{"compound": "Nd14Cu2P6S7", "space_group": "R-3m", "method": "DFT-r2SCAN", "calculated density [g/cm³]": 6.02, "ΔE vs. competing phases [meV per atom]": 6, "electronic density of states at the Fermi level N(EF) [per eV per atom]": 0.37}
{"compound": "Fe3GaTe2 (FGaT)", "space_group": "P6_3/mmc", "method": "DFT-PBEsol", "calculated density [g/cm³]": 7.33, "ΔE vs. competing phases [meV per atom]": 48, "electronic density of states at the Fermi level N(EF) [per eV per atom]": 0.42}
{"compound": "Mg2Hf2Te4IBr3", "space_group": "P3m1", "method": "r2SCAN+rVV10", "calculated density [g/cm³]": 5.95, "ΔE vs. competing phases [meV per atom]": 13, "cohesive energy per atom [eV/atom]": 4.01, "electronic density of states at the Fermi level N(EF) [per eV per atom]": 0.08}
{"compound": "ZnZr2", "space_group": "I4/mmm", "method": "DFT-r2SCAN", "calculated density [g/cm³]": 6.72, "ΔE vs. competing phases [meV per atom]": 19, "cohesive energy per atom [eV/atom]": 4.47, "electronic density of states at the Fermi level N(EF) [per eV per atom]": 0.95}
{"compound": "SnSr3S", "space_group": "Pnma", "method": "DFT-r2SCAN", "calculated density [g/cm³]": 3.86, "ΔE vs. competing phases [meV per atom]": 49, "cohesive energy per atom [eV/atom]": 3.71}
{"compound": "alpha-neodymium metaborate", "method": "DFT-PBEsol", "calculated density [g/cm³]": 4.50}
{"compound": "Si3C4P", "space_group": "P-43m", "method": "DFT-PBEsol", "calculated density [g/cm³]": 3.37, "ΔE vs. competing phases [meV per atom]": 156, "electronic density of states at the Fermi level N(EF) [per eV per atom]": 0.14}
{"compound": "SnCdAg2Se4", "space_group": "Pmn2_1", "method": "DFT-r2SCAN", "calculated density [g/cm³]": 5.65, "ΔE vs. competing phases [meV per atom]": -9, "cohesive energy per atom [eV/atom]": 2.94, "experiment": "SnCdAg2Se4 (orthorhombic, Cmc21): density = 5.821 g/cm³ (calculated from X-ray cell)"}
{"compound": "Tc2MoSi", "space_group": "Ama2", "method": "DFT-r2SCAN", "calculated density [g/cm³]": 9.49, "cohesive energy per atom [eV/atom]": 5.94, "electronic density of states at the Fermi level N(EF) [per eV per atom]": 0.785}
{"compound": "Ti2ScB6", "space_group": "P6/mmm", "method": "DFT-r2SCAN", "calculated density [g/cm³]": 4.22, "ΔE vs. competing phases [meV per atom]": 1, "cohesive energy per atom [eV/atom]": 6.66, "electronic density of states at the Fermi level N(EF) [per eV per atom]": 0.21}
{"compound": "Cs2Sb2O2F10", "space_group": "P2/m", "method": "r2SCAN+rVV10", "calculated density [g/cm³]": 4.24, "ΔE vs. competing phases [meV per atom]": 98, "cohesive energy per atom [eV/atom]": 3.85}
{"compound": "KNaLiP7", "space_group": "P212121", "method": "DFT-r2SCAN", "calculated density [g/cm³]": 1.95, "cohesive energy per atom [eV/atom]": 3.16}
{"compound": "Nb2Ti3C3N2", "space_group": "P-3m1", "method": "DFT-r2SCAN", "calculated density [g/cm³]": 6.33, "ΔE vs. competing phases [meV per atom]": 46, "cohesive energy per atom [eV/atom]": 7.14, "electronic density of states at the Fermi level N(EF) [per eV per atom]": 0.41}
{"compound": "Si5Se6", "space_group": "F-43m", "method": "DFT-r2SCAN", "calculated density [g/cm³]": 3.44, "ΔE vs. competing phases [meV per atom]": 55, "cohesive energy per atom [eV/atom]": 3.88}
{"compound": "PtCaTe2Cl2", "space_group": "P-3m1", "method": "r2SCAN+rVV10", "calculated density [g/cm³]": 5.55, "ΔE vs. competing phases [meV per atom]": 46, "cohesive energy per atom [eV/atom]": 4.23}
{"compound": "Nowotny–Juza CdLiAs", "method": "DFT-r2SCAN", "calculated density [g/cm³]": 5.21, "ΔE vs. competing phases [meV per atom]": -73, "cohesive energy per atom [eV/atom]": 2.43}